Computed values

According to r²SCAN+rVV10, Rb$_3$Sb$_2$Br$_9$ in P$\bar{3}$m1 has a formation energy of -1.27 eV per atom.

At the r²SCAN level, Pd$_7$Ga$_3$ in C2/m shows a volume of 14.6 Å³ per atom.

At the phonons alone in r²SCAN, at 300 K level, MgRh$_2$Al in P4/mmm shows a mean free path of electrons at 300 K in r2SCAN of 40.0 nm.

According to r²SCAN, Zn3SeS2 in Imm2 has an electron effective mass of 0.18 electron masses.